Calculated properties

1. Y2CBr2 (R-3m, #166): LDA volume 22 Å³ per atom
2. barium strontium magnesium arsenide BaSr2Mg2As4 (C2/m, #12): PET-OMat-S (machine-learned potential) volume 28 Å³ per atom
3. BaCuAlSi2 (I-4m2): PBEsol volume 19 Å³ per atom
4. ScAu4Sn (P6/mmm): r2SCAN+SOC volume 19 Å³ per atom